Simulation summary

## bimolecular gas-phase addition step BH3 + WOF4 → WH(BH2O)F4
PW6B95-D3(BJ)//ωB97X-D3(BJ) results
remark: not checked against measurements
ΔH_rxn at 298 K: -28.0 kJ/mol

## the gas-phase reaction cyclo[CH2CH2CH2CH2CH2CH2CH2CH2] → cyclo[CH2CH2CH2CH2CH2CH2CHCH] + H2
r²SCAN+rVV10//PBE0-D3(BJ) results
remark: not checked against measurements
enthalpy of reaction at 298 K: 120.6 kJ/mol

## gas-phase reaction Te(OiPr)2 → Te(OH)(OiPr) + propene
r²SCAN-D4//PBE0-D3(BJ) results
remark: not checked against measurements
enthalpy of reaction at 298 K: 73.4 kJ/mol

## gas-phase reaction Rh(MeCp)(chd) + H2 → RhH(chd) + MeCpH, chd: 1,3-cyclohexadiene
PBE0-D3(BJ) results
remark: not checked against measurements
enthalpy of reaction at 298 K: 235.7 kJ/mol
reaction entropy change at 298 K, 1 bar: 81 J/(mol K)

## gas-phase reaction Zn(OMe)2 + HF → ZnF(OMe) + MeOH
PBE0-D3(BJ) results
remark: not checked against measurements
enthalpy of reaction at 298 K: -35.8 kJ/mol
reaction entropy change at 298 K, 1 bar: 15 J/(mol K)

## the gas-phase protolysis MoOF4 + HI → MoOF3I + HF
r²SCAN-D4//ωB97X-D3(BJ) results
remark: the same calculation in ωB97M-V missed its lab check on transition metals' reaction enthalpies
ΔH_rxn at 298 K: 28.3 kJ/mol

## gas-phase abstraction from NbCl5 by atomic hydrogen to form NbCl4 and HCl
r²SCAN-D4//ωB97X-D3(BJ) results
remark: the same calculation in ωB97M-V missed its lab check on transition metals' reaction enthalpies
ΔH_rxn at 298 K: -120.2 kJ/mol

## gas-phase reaction SeH(NHtBu) → Se + tBuNH2
CCSD(T)//PBE0-D3(BJ) results
remark: not checked against measurements
enthalpy of reaction at 298 K: 113.4 kJ/mol

## gas-phase reaction Sr(C5Me5)2 + HF → Sr(C5Me5)F + C5Me5H
r²SCAN-D4//PBE0-D3(BJ) results
remark: not checked against measurements
enthalpy of reaction at 298 K: -31.4 kJ/mol

## gas-phase oxidative addition CoCp(CO) + CH4 → CoH(CH3)Cp(CO)
PW6B95-D3(BJ)//ωB97X-D3(BJ) results
remark: the same calculation in ωB97M-V missed its lab check on transition metals' reaction enthalpies; a species has a lower, rearranged form; a species is a high-lying singlet, not what would really form
ΔH_rxn at 298 K: 73.8 kJ/mol

## gas-phase reaction Ti(NMe2)4 + H2O → Ti(NMe2)3(OH) + HNMe2
ωB97M(2)//PBE0-D3(BJ) results
remark: not checked against measurements
enthalpy of reaction at 298 K: -49.3 kJ/mol

## homogeneous gas reaction in which Al(CH3)2Cl and Al(C2H5)3 swap ligands to yield Al(C2H5)(CH3)2 and Al(C2H5)2Cl
PBE0-D3(BJ)//ωB97X-D3(BJ) results
remark: not checked against measurements
ΔH_rxn at 298 K: -1.3 kJ/mol

## the gas-phase ligand exchange AlH(CH3)2 + AlH(CH3)2 → AlH2(CH3) + Al(CH3)3
PBE0-D3(BJ)//ωB97X-D3(BJ) results
remark: not checked against measurements
ΔH_rxn at 298 K: 0.7 kJ/mol

## gas-phase reaction Al(C2H5)2(CH3) → Al(C2H5)2 + CH3
r²SCAN-D4//PBE0-D3(BJ) results
remark: not checked against measurements
enthalpy of reaction at 298 K: 318.9 kJ/mol

## gas-phase reaction BH2N(CH3)2 → BH2NCH3 + CH3
rev-vdW-DF2//PBE0-D3(BJ) results
remark: not checked against measurements
enthalpy of reaction at 298 K: 353.0 kJ/mol

## gas-phase reaction Ru(EtCp)(dmpd) → Ru(EtCp) + dmpd, dmpd: 2,4-dimethylpentadienyl
r²SCAN+rVV10//PBE0-D3(BJ) results
remark: not checked against measurements
enthalpy of reaction at 298 K: 509.8 kJ/mol

## the gas-phase oxidative addition NbCp(CO)3 + Si2H6 → Nb(SiH3)2Cp(CO)3
r²SCAN-D4//ωB97X-D3(BJ) results
remark: the same calculation in ωB97M-V missed its lab check on transition metals' reaction enthalpies
ΔH_rxn at 298 K: -115.9 kJ/mol

## AlH(CH2)(CH3) + NH3 abstraction channel of the gas-phase AlH(CH3)2 + NH2 reaction
PW6B95-D3(BJ)//ωB97X-D3(BJ) results
ΔH_rxn at 298 K: -35.4 kJ/mol

## the gas-phase reaction Rh(cod)Cp → Rh(cod) + Cp, cod: 1,5-cyclooctadiene
r²SCAN-D4//PBE0-D3(BJ) results
remark: not checked against measurements
enthalpy of reaction at 298 K: 382.6 kJ/mol

## gas-phase reaction V(NEtMe)4 → V(NHMe)(NEtMe)3 + C2H4
PBE0-D3(BJ) results
remark: not checked against measurements
enthalpy of reaction at 298 K: 99.1 kJ/mol
reaction entropy change at 298 K, 1 bar: 172 J/(mol K)

## gas-phase formation of In(HCOO)(CH3)2 and CH4 from In(CH3)3 and HCOOH by protonolysis
CCSD(T)//ωB97X-D3(BJ) results
ΔH_rxn at 298 K: -166.9 kJ/mol

## gas-phase reaction SiCl3(CH2CH2CH3) + Si(O)(OSiH3)3 → SiCl3(CHCH2CH3) + Si(OH)(OSiH3)3, second reactant: a molecular model of a non-bridging oxygen, which is an Si-O radical; surface modeled: silica
PBE0-D3(BJ)//ωB97X-D3(BJ) results
remark: not checked against measurements
ΔH_rxn at 298 K: -98.9 kJ/mol

## gas-phase ligand exchange NiCp2 + AlCl3 → NiCpCl + AlCpCl2
r²SCAN-D4//ωB97X-D3(BJ) results
remark: not checked against measurements
ΔH_rxn at 298 K: 66.0 kJ/mol

## gas-phase reaction NbF5 + NH3 → NbF4(NH2) + HF
ωB97M(2)//PBE0-D3(BJ) results
remark: not checked against measurements
enthalpy of reaction at 298 K: 54.3 kJ/mol

## gas-phase reaction BH2Br → BH2 + Br
rev-vdW-DF2//PBE0-D3(BJ) results
remark: not checked against measurements
enthalpy of reaction at 298 K: 443.6 kJ/mol

## homogeneous gas reaction in which MoO2Br2 and SiH2I2 swap ligands to yield MoO2BrI and SiH2BrI
PW6B95-D3(BJ)//ωB97X-D3(BJ) results
remark: not checked against measurements
ΔH_rxn at 298 K: -6.3 kJ/mol

## gas-phase reaction Al(CH3CH(CH2)CH3)Cl2 → Al(CH3CH(CH2)CH3)Cl + Cl
ωB97M(2)//PBE0-D3(BJ) results
remark: not checked against measurements
enthalpy of reaction at 298 K: 496.8 kJ/mol

## gas-phase reaction La(iPr-fmd)3 + HF → LaF(iPr-fmd)2 + HiPr-fmd, iPr-fmd: N,N'-diisopropylformamidinato
ωB97M-V//PBE0-D3(BJ) results
remark: not checked against measurements
enthalpy of reaction at 298 K: -36.4 kJ/mol
Gibbs free energy change of the reaction at 298 K and 1 bar: -57 kJ/mol
Gibbs free energy change of the reaction at 500 K and 1 bar: -74 kJ/mol
Gibbs free energy change of the reaction at 700 K and 1 bar: -91 kJ/mol

## gas-phase reaction RuH2(PF3)4 → RuH(PF3)4 + H
ωB97M(2)//PBE0-D3(BJ) results
remark: not checked against measurements
enthalpy of reaction at 298 K: 326.2 kJ/mol

## the gas-phase reaction AlBr2Cl → AlBrCl + Br
PBE0-D3(BJ) results
remark: not checked against measurements
enthalpy of reaction at 298 K: 398.5 kJ/mol
ΔS at 298 K and 1 bar: 138 J/(mol K)

## gas-phase ligand exchange Ni(CH2CHCH2)Cp + AlH3 → NiH(CH2CHCH2) + AlH2Cp
r²SCAN-D4//ωB97X-D3(BJ) results
remark: not checked against measurements
ΔH_rxn at 298 K: 128.6 kJ/mol

## gas-phase reaction IrF5 + NH3 → IrF4(NH2) + HF
ωB97M-V//PBE0-D3(BJ) results
remark: not checked against measurements; a ground state's spin is unsure
enthalpy of reaction at 298 K: -134.4 kJ/mol
Gibbs free energy change of the reaction at 298 K and 1 bar: -126 kJ/mol
Gibbs free energy change of the reaction at 500 K and 1 bar: -121 kJ/mol
Gibbs free energy change of the reaction at 700 K and 1 bar: -117 kJ/mol